Computed values

Compound & Symmetry & System & lab value & Method & Remark & Result \\
\hline
CdP2 & R3m & - & - & rev-vdW-DF2 & - & near-Fermi-level density of states (DOS, window half-width ≈ 0.2 eV) 0.105 states/eV per atom \\
Ba2Al2O5 & P4/mmm & at 10 GPa & - & vdW-DF2 & - & volume 13.3 Å^3/atom \\
Mn2Hg3Se2Te3 & C2/m & - & - & DFT-r2SCAN & - & heat of formation -0.26 eV/atom \\
K2Fe2AlGaH12 & C2 & -1.5% biaxial strain in the (001) plane & - & r²SCANh & - & computed Eg (direct) 2.912 eV \\
SnPb7Se4Te4 & Pm & -2.4% biaxial strain in the (010) plane & - & rev-vdW-DF2 & - & strain energy 10.45 meV atom⁻¹; mean in-plane stress σ∥ (positive = tensile) -2.280 GPa \\
Li2MnCl4 & I-4 & all spins aligned parallel & - & BEEF-vdW & - & volume 24.7 Å^3/atom \\
NpI3 & P63/m & - & NpI3 (Cmcm): density = 6.82 g/cm³ (298 K) & DFT-PBEsol & - & density 7.157 g/cc; average nearest-neighbor distance 3.206 Å; lattice parameter a 8.548 Å; lattice parameter c 4.530 Å; avg. NN distance at the I site (3 neighbors) 3.262 Å \\
TiNbCo2Si4 & P-4m2 & - & - & SevenNet-0 (machine-learned potential) & without LO-TO splitting & highest-frequency Γ mode without LO–TO splitting 391 cm⁻¹ \\
VTe2 & P-3m1 & - & - & HISS & - & magnetic moment per atom 0.53 μB per atom \\
Pt3Cu2 & R-3m & - & - & vdW-DF3-opt1 & - & computed bandgap 0.00 eV \\
CaIr2Pb7 & I4/mmm & - & - & PET-OMat-S (machine-learned potential) & - & C44 13.75 GPa; Poisson's ratio (Hill) 0.372; aggregate compressional wave velocity VP 2.700 km/s; speed of sound (shear waves, polycrystal) 1.218 km/s; Debye temperature from elastic constants 136.4 K \\
NiCo2 & Fd-3m & - & - & DFT (LDA) & - & magnetic moment per atom 1.30 μB per atom \\
Zr2GaB & R-3m & +1% biaxial strain in the (11-20) plane, other dimensions held & - & r²SCAN+SOC & - & near-Fermi-level density of states (DOS, window half-width ≈ 0.2 eV) 0.458 states/eV per atom; average Fermi velocity 4.759 10⁵ m/s; strain energy 2.910 meV atom⁻¹; mean in-plane stress σ∥ (positive = tensile) 2.522 GPa \\
L12 VPt3 & - & at 3 gigapascals & - & v2-sregTM & doubtful & average Fermi velocity 2.748 10⁵ m/s \\
Ta4HfW5 & P4/mmm & - & - & DFT-r2SCAN & - & density 17.70 g/cc; average nearest-neighbor distance 2.796 Å; lattice parameter a 3.237 Å; lattice parameter c 16.31 Å; avg. NN distance at the Hf site (8 neighbors) 2.885 Å \\
VCu & P4/mmm & - & - & DFT (LDA) & - & near-Fermi-level density of states (DOS, window half-width ≈ 0.2 eV) 1.029 states/eV per atom; average Fermi velocity 4.234 10⁵ m/s \\